Computed values

Task: estimate the r2SCAN meta-GGA result for L12 CuNi₃.
Answer: formation energy 0.05 eV/atom

Task: estimate the r2SCAN meta-GGA result for orthorhombic MoWZr [Imma, orthorhombic].
Answer: formation energy -0.13 eV/atom